First-principles data

| Compound | Space group | Functional | Remark | Energy of mixing from PdSi and PdGe in the P213 structure [meV/atom] |
|---|---|---|---|---|
| Pd4Si3Ge | R3 | DFT-r2SCAN | doubtful: it includes the strain energy of another functional's geometry | 6.719 |
| Pd2SiGe | P21 | DFT-r2SCAN | doubtful: it includes the strain energy of another functional's geometry | -21.77 |